| Crystal | Space group | System | Functional | Remark | Result |
|---|---|---|---|---|---|
| adsorbate-free Pd(111) | - | surface Pd atom (bonded to H and 9 Pd, and to Si of the adsorbate; 0.1 Å above the adsorbate-free surface's top heavy atom) beside reacted SiH2I2 (split into SiH (on Pd), H (on Pd) and 2 × I (on Pd)), adsorbed at an areal density of 0.95/nm² | r2SCAN on r2SCAN+rVV10 geometries | other products may be lower | ground-state Bader charge of Pd -0.30 e; q_Bader(Pd) with the core hole (hole charge included) -0.03 e |
| nickel disilicide | Fm-3m, #225 | Pd diffusion by exchange with a vacancy, on the Si sublattice, in a pair with one Si vacancy | r2SCAN | - | Q_Bader(Pd), lowest-energy state -0.50 e; Pd magnetic moment in the lowest-energy configuration 0 μ_B; relaxation volume in the lowest-energy state -10.3 Å^3; shortest Pd-Ni distance in the lowest-energy state 2.55 angstrom; shortest Pd-Si distance in the lowest-energy state 2.57 angstrom |
| substitutional Pd on the Ti site in amorphous TiB2 | - | sample mean, one value per site | r2SCAN | a learned potential made the glass | QB(Pd) -0.33 e; QTAIM atomic volume of Pd 15.8 Å^3; magnetic moment on Pd 0 μ_B; nearest-neighbor distance of Pd 2.21 angstrom |
| amorphous W4N with one added Pd atom | - | initially placed in the largest voids and relaxed, averaged over sites | r2SCAN | a learned potential made the glass | QB(Pd), relaxed site -0.76 e; Bader volume of Pd at rest 16.2 Å^3; Pd magnetic moment at the energy minimum 0 μ_B; separation of the palladium atom from its closest neighbor in the relaxed state 2.42 angstrom |
| titanium monosilicide | Pnma, #62 | interstitial Pd atom (Pd_i) | r2SCAN | - | net Bader charge of palladium -1.35 e; magnetic moment on the Pd atom 0 μ_B; relaxation volume 23.4 Å^3; d_min(Pd-Si) 2.35 angstrom; d_min(Pd-Ti) 2.36 angstrom |
| iridium monosilicide | Pnma, #62 | Pd_i migration, short axis b, intermediate axis a, long axis c | r2SCAN | - | Q_Bader(Pd), lowest-energy state -0.30 e; Pd magnetic moment in the lowest-energy configuration 0 μ_B; relaxation volume in the lowest-energy state 20.3 Å^3; shortest Pd-Si distance in the lowest-energy state 2.44 angstrom; shortest Pd-Ir distance in the lowest-energy state 2.78 angstrom |
| amorphous HfO2 with one added Pd atom | - | net charge +1, mean of per-cell minimum-energy sites | r2SCAN | a learned potential made the glass | QB(Pd) 0.54 e; total spin moment M_tot 1 μ_B |